{"compound": "Ni (nickel)", "space_group": "No. 225", "system": "diffusion of interstitial Br, ferromagnetic, 1 bar Br2, assuming a dilute solution and no compound formation", "method": "RPBE + harmonic transition-state theory", "remark": "not checked against measurements; the small cell strains the interstitial, raising its energy; the small cell strains the saddle, raising its energy", "base-10 logarithm of the permeability in atoms per meter per second at 100 °C": -73.7, "base-10 logarithm of the permeability in atoms per meter per second at 400 °C": -33.1, "base-10 logarithm of the permeability in atoms per meter per second at 800 °C": -14.2}
{"compound": "monoclinic hafnium oxide", "space_group": "No. 14", "system": "Al incorporated on the Hf sublattice next to W incorporated on the Hf sublattice, charge state -2, total spin 3/2, approximate point group C1", "method": "HSE", "total spin population on the Al atoms [electrons]": 0.00, "total spin population on the Hf atoms [electrons]": 0.10, "total spin population on the O atoms [electrons]": 0.62, "total spin population on the W atoms [electrons]": 2.27}
{"compound": "C (carbon)", "space_group": "No. 227", "system": "S on a lattice site next to a C self-interstitial, charge +2, C1 symmetry, local vibrational mode: the highest of 3 found about its light atoms, mainly a stretch of C-C", "method": "r²SCAN", "harmonic vibrational frequency [1/cm]": 1853, "ω_harm (¹²C → ¹³C at the defect's C) [1/cm]": 1817, "harmonic vibrational frequency with carbon-13 substituted for carbon-12 at a neighboring site 1.30 Å from the defect's carbon atom [1/cm]": 1820}
{"compound": "amorphous GaZnO_x (Ga/Zn = 1/1)", "system": "O atom (bonded to 2 Ga and 1 Zn; 2.41 Å from the defect) at interstitial H (charge -1; as H on metal; nearest metals Zn at 1.7 Å, Ga at 1.8 Å, Zn at 2.6 Å, Ga at 2.7 Å and Zn at 2.7 Å)", "method": "HSE06 on r²SCAN geometries", "remark": "such values missed their lab check; a learned potential made the glass; usually not the lowest form at this charge", "¹⁷O QCC (C_Q) [MHz]": 5.42}
{"compound": "transition state of the gas-phase ligand exchange PtH2(MeCp)(CH3) + BH3 → PtH3(MeCp) + BH2CH3", "system": "singlet PES", "method": "ωB97X-D3(BJ)", "magnitude of the imaginary vibrational frequency [1/cm]": 283, "r(Pt–B) for the extra bond linking the two reactants [Å]": 2.38, "bond order (Mayer) of the additional Pt···B bonding interaction between the reactants": 0.30, "Hirshfeld partial charge summed over the first reactant's atoms [e]": 0.22}
{"compound": "monoclinic (P21/c) HfO2 with Sc on 12.5% of the cation sites and Mo on 6.25% of the cation sites", "system": "stress-free, one quasi-random Hf26Sc4Mo2O64 cell", "method": "GGA-PBEsol", "remark": "not checked against measurements", "average ion-clamped dielectric constant ε∞": 5.29}
{"compound": "the aqueous cleavage of the Si-H bond of Si(SiH3)(SnH3)(OH)-H (a cluster model of SiGeSn) by F⁻", "system": "3 further explicit waters, etchant at 1 mol/L, associative path", "method": "LC-ωPBE-D3(BJ)/SMD//B3LYP-D4", "remark": "this method missed its lab check", "Δ‡G at 25 °C (greatest increase from the reactants or any preceding local minimum) [kJ/mol]": 94.9, "lg(k/s⁻¹) per bond from Eyring theory at 25 °C and c(etchant) = 1 mol/L": -3.8}
{"compound": "amorphous GaZnO_x (Ga/Zn = 5/1)", "system": "O atom (bonded to 2 Ga and 1 Zn; 3.04 Å from the defect) (the lower in coupling of 2 such) at an O vacancy with one H 2.9 Å away (charge -1; as H on metal; the missing O was bonded to 3 Ga; the metals nearest to the vacant site are Ga at 1.5 Å, Ga at 1.6 Å, Ga at 2.1 Å, Ga at 3.1 Å and Ga at 3.5 Å)", "method": "LAK on r²SCAN geometries", "remark": "such values missed their lab check; a learned potential made the glass; metals trap two of the electrons", "¹⁷O QCC (C_Q) [MHz]": 5.21}
{"compound": "intergranular aluminum diffusion along the Σ3(112)[1-10] symmetrical tilt boundary in fcc copper", "method": "GGA-PBEsol", "remark": "the same calculation in r2SCAN missed its lab check", "energy difference between substitutional Al and the most stable state of Al there [eV]": 0.00, "ΔE(Al_Cu–V_Cu) vs. the lowest-energy Al configuration there [eV]": 0.87, "interstitial or interstitialcy Al defect energy, with the most stable Al state there as zero [eV]": 1.32}
{"compound": "alpha-Al2O3", "space_group": "R-3c", "system": "Se on O's site, in its lowest form at each charge", "method": "DD-r²SCAN", "remark": "not checked against measurements", "relaxation volume ΔV_rel of the 0 charge state [Å³]": 18.1, "biaxial strain coefficient of the formation energy, (001) plane, tensile strain positive, charge state q = 0 [meV/%]": -492, "minimum ∂E_form/∂ε over orientations, uniaxial tension along [100] with lateral relaxation, charge state 0 [meV/%]": -178, "maximum ∂E_form/∂ε over orientations, uniaxial tension along [100] with lateral relaxation, charge state 0 [meV/%]": -172}
{"compound": "magnesium aluminate spinel", "system": "P incorporated on the Al sublattice", "method": "r²SCAN with HSE06 band edges", "remark": "the host's gap may be too narrow", "(2+/0) level relative to the valence band maximum [eV]": 4.64, "(2+/0) level's depth below the conduction band minimum [eV]": 2.54}
{"compound": "β-silicon nitride", "system": "Cd incorporated on the Si sublattice, charge -1, spin 1/2, about Cs symmetry, nucleus: N with 2 Si at 1.73 Å and 1 Cd at 2.14 Å, with the most spin", "method": "HSE", "isotropic part of the nitrogen-14 hyperfine tensor [MHz]": 26.3, "dipolar hyperfine coupling T of ¹⁴N (A∥ = A_iso + 2T) [MHz]": 36.3, "¹⁴N quadrupole coupling constant e²qQ/h [MHz]": 4.80, "EFG asymmetry parameter η": 0.61, "spin-up minus spin-down electron count in the atom's Voronoi cell [electrons]": 0.750, "local s-channel spin population (PAW-sphere projection) [electrons]": 0.019}